First-principles data

Calculations on ZnCu$_{3}$La$_{3}$ in Cmcm with DFT (r2SCAN) yield a bulk modulus K of 60 GPa.

Calculations on Pd$_{4}$RuTi$_{3}$ in P4/mmm with DFT (r2SCAN) yield a bulk modulus K of 190 GPa.